Computed values

Nb3I7Br (Cm); r2SCAN+rVV10; electron mass parallel to the a-axis 2.9 mₑ; m_e* along b 3.2 mₑ
Li2Sr4Cd3P6 (Cmcm); r2SCAN; electron mass parallel to the a-axis 0.53 mₑ; electron effective mass m_e* along the c direction 0.75 mₑ; m_e* along b 0.82 mₑ
Ag2BaGeS4 (I222); r2SCAN; electron mass parallel to the a-axis 0.23 mₑ; m_e* along b 0.30 mₑ; electron effective mass m_e* along the c direction 0.45 mₑ
ZnLiKH4 (P6_3); r2SCAN; effective mass of electrons in the (001) plane 0.81 mₑ; electron effective mass m_e* along the c direction 2.6 mₑ
α-Ca(BH4)2 (Fddd); r2SCAN; m_e* along b 0.49 mₑ; electron mass parallel to the a-axis 0.61 mₑ; electron effective mass m_e* along the c direction 1.2 mₑ
Ba4SnI4 (C2/m); r2SCAN+rVV10; m_e* along b 0.27 mₑ; electron effective mass m_e* at 2° to [10−1] 0.42 mₑ; electron effective mass at 23° from c* 1.2 mₑ
ordered Na0.75Li0.25NO3 (R32); r2SCAN; effective mass of electrons in the (001) plane 1.5 mₑ; electron effective mass m_e* along the c direction 4.7 mₑ
C8H4Br2O2 (C2/c); r2SCAN+rVV10; m_e* along b 2.2 mₑ; electron effective mass at 7° from the c axis 3.6 mₑ; electron effective mass m* along a direction tilted 7° from the reciprocal axis a* 18 mₑ